First-principles data

At the r²SCAN level, Ga$_3$PtCa$_2$ [Cm] shows a mean Bader charge (Ca) of 1.38 e, a mean Bader charge (Pt) of -1.61 e and a mean Bader charge (Ga) of -0.38 e.
According to r²SCAN+U, Mn$_6$Mg$_4$TlO$_{15}$ [R32] has a mean Bader charge (Tl) of 0.83 e, a mean Bader charge (Mg) of 1.76 e, a mean Bader charge (Mn) of 1.89 e and a mean Bader charge (O) of -1.28 e.
At the r²SCAN level, AlMgBi$_2$O$_6$ [P2$_1$/c] shows a mean Bader charge (Bi) of 2.04 e, a mean Bader charge (Mg) of 1.76 e, a mean Bader charge (Al) of 2.59 e and a mean Bader charge (O) of -1.40 e.
At the r²SCAN level, Sc2RhPtIn4 [Amm2] shows a mean Bader charge (Sc) of 1.58 e, a mean Bader charge (Rh) of -1.44 e, a mean Bader charge (Pt) of -1.77 e and a mean Bader charge (In) of 0.01 e.
At the r²SCAN+rVV10 level, C$_{12}$H$_{14}$CdN$_4$O$_6$ [P-1] shows a mean Bader charge (Cd) of 1.38 e, a mean Bader charge (C) of 0.66 e, a mean Bader charge (O) of -1.26 e, a mean Bader charge (N) of -1.30 e and a mean Bader charge (H) of 0.25 e.
At the r²SCAN+rVV10 level, NbCuK$_2$S$_4$ [Fddd] shows a mean Bader charge (K) of 0.85 e, a mean Bader charge (Cu) of 0.44 e, a mean Bader charge (Nb) of 1.84 e and a mean Bader charge (S) of -0.99 e.
At the r²SCAN level, Ru$_3$HfSc$_2$ [P-3m1] shows a mean Bader charge (Sc) of 1.50 e, a mean Bader charge (Hf) of 1.48 e and a mean Bader charge (Ru) of -1.49 e.
According to r²SCAN, CoFeZrHf [F-43m] has a mean Bader charge (Hf) of 1.27 e, a mean Bader charge (Zr) of 1.35 e, a mean Bader charge (Fe) of -1.32 e and a mean Bader charge (Co) of -1.30 e.